Simulation summary

Task: estimate the r²SCAN result for TiFeCo2 (Fm-3m).
Answer: largest atomic moment 3.17 μB, magnetisation 1.35 T, size of the spin polarisation at Fermi level 56 % and lead of parallel spins over the best other order 168 meV per magnetic atom